Pt2Mo-type VNi2 (No. 71), (010) face, 5.3-Å-thick slab by PBEsol -> near-Fermi-level density of states (DOS, window half-width ≈ 0.2 eV) 1.493 states/eV per atom, spin polarization near the Fermi level 20.38 %, largest on-site spin moment 1.124 μ_B
bcc Fe (Im-3m), (110) surface, 3.9 Å film by PBEsol -> near-Fermi-level density of states (DOS, window half-width ≈ 0.2 eV) 1.157 states/eV per atom, spin polarization near the Fermi level -43.31 %, largest on-site spin moment 2.516 μ_B
Nb3W (Fm-3m), (110) surface, 4.6 Å film by PBE -> near-Fermi-level density of states (DOS, window half-width ≈ 0.2 eV) 1.407 states/eV per atom
VCoB2 (No. 119) by PBEsol -> near-Fermi-level density of states (DOS, window half-width ≈ 0.2 eV) 0.498 states/eV per atom
TaPtSi2 (No. 31), (100) face, 5.2-Å-thick slab by PBE -> near-Fermi-level density of states (DOS, window half-width ≈ 0.2 eV) 0.529 states/eV per atom
RhGe (Pnma) by PBEsol -> near-Fermi-level density of states (DOS, window half-width ≈ 0.2 eV) 0.473 states/eV per atom
TaMoCN (No. 156), (11-20) face, 7.3-Å-thick slab by r2SCAN -> near-Fermi-level density of states (DOS, window half-width ≈ 0.2 eV) 0.348 states/eV per atom
Mo (Im-3m) by SCAN -> near-Fermi-level density of states (DOS, window half-width ≈ 0.2 eV) 0.549 states/eV per atom, average v_F 8.534 10⁵ m/s
TaNbC2 (R-3m) by revPBE -> near-Fermi-level density of states (DOS, window half-width ≈ 0.2 eV) 0.350 states/eV per atom, average v_F 7.296 10⁵ m/s
WTaSi4 (No. 65), (100) face, 9.2-Å-thick slab by PBEsol -> near-Fermi-level density of states (DOS, window half-width ≈ 0.2 eV) 0.540 states/eV per atom
C14 Mg2Y, (10-10) face, 5.2-Å-thick slab by r2SCAN -> near-Fermi-level density of states (DOS, window half-width ≈ 0.2 eV) 1.192 states/eV per atom
NiPS4 (C2/m), sheet, 2 layers by r2SCAN+rVV10 -> near-Fermi-level density of states (DOS, window half-width ≈ 0.2 eV) 0.277 states/eV per atom, largest on-site spin moment 0.879 μ_B